formula; system; functional; remark; result
amorphous Ta2O5 with 4.7 OH per nm²; "reaction C4H9S* + H2 → BuSH + H* at a full inhibitor layer of butanethiol (bound by BuSH + OH* → C4H9S* + H2O; 3.1 per nm²), 1.27 nm² cell, gas at 10 Pa"; transition-state theory on optB88-vdW//r2SCAN+rVV10; "r2SCAN+rVV10 missed its lab check on layers' densities and losses; one patch of a glass that a learned potential made; the slab has a lower form"; "Arrhenius activation energy of the reaction from the adsorbed state (250 °C) 1.22 eV; log10 of the rate constant of the reaction from the adsorbed state in s⁻¹ (250 °C) -0.8; log10 of the reverse rate constant in s⁻¹ (250 °C) 9.3; Arrhenius activation energy of desorption of the gaseous product (250 °C) 0.83 eV; log10 of the rate constant of desorption of the gaseous product in s⁻¹ (250 °C) 9.9; log10 of the reaction probability per collision (250 °C) -14.6"
a bilayer of α-In2Se3 (fourfold side up) on α-In2Se3 (fourfold side down) sliding from AbBcA BaCcB to AbBcA CbAaC stacking; at +4% biaxial strain, sites lettered from the bottom, anions in capitals; LDA; not checked against measurements; "lattice constant (fixed at the lone layer's with this strain) 4.141 Å; 2D elastic constant C11 of one layer 54.8 N/m; 2D elastic constant C12 of one layer 19.8 N/m"